Simulation summary

| formula | symmetry | system | theory | result |
|---|---|---|---|---|
| VN | I41md | (110) surface, 5.6 Å film | HISS | calculated min. direct gap 1.404 eV |
| NbHfS2Te2 | No. 10 | isolated sheet, 1 layer | r2SCAN+D3(BJ) | density of states N(E) averaged over approximately E_F ± 0.2 eV 0.573 states/eV per atom |
| CdZn31S20Te12 | No. 156 | - | r2SCANh | calculated largest gap near E_F 1.210 eV; calculated energy separation between the highest filled and lowest empty states 1.210 eV |
| Ta3ZrC4 | No. 166 | neutral Zr vacancy, 32-atom cell, from the pure elements | MACE-MPA-0 (machine-learned potential) | formation enthalpy 5.64 eV |
| ZrHf2Co6Si6 | No. 12 | - | AM05 | density of states N(E) averaged over approximately E_F ± 0.4 eV 0.575 states/eV per atom |
| Ga6Zn2Fe | No. 189 | - | MS2 | density of states N(E) averaged over approximately E_F ± 0.4 eV 0.529 states/eV per atom |
| Nb2Si | I4/mcm | - | mBEEF | calculated bandgap 0.00 eV |
| Ga2AgPtSr | No. 129 | (100)-oriented surface, 4.4 Å film | PBEsol | density of states N(E) averaged over approximately E_F ± 0.2 eV 0.461 states/eV per atom |
| BeCu2SnS4 | I-42m | Cl substituting for S, 1 in 16 | r2SCAN | calculated energy separation between the highest filled and lowest empty states 0.000 eV |
| Mg2OS | Pmmn | As substituting for S, 1 in 8 | r2SCAN+D3(BJ)-ATM | calculated largest gap near E_F 2.517 eV; calculated energy separation between the highest filled and lowest empty states 0.650 eV |
| Zn2PdY3 | No. 123 | (110)-oriented surface, 7.5 Å film | r2SCAN | average nearest-neighbor distance 2.975 Å; extent of the slab's atomic coordinates along the surface normal 5.007 Å; shortest nearest-neighbor distance 2.830 Å |
| Au6LaSi2 | No. 123 | Ge replacing Si, 1 in 8 | r2SCAN+rVV10 | ΔE_sub 0.24 eV |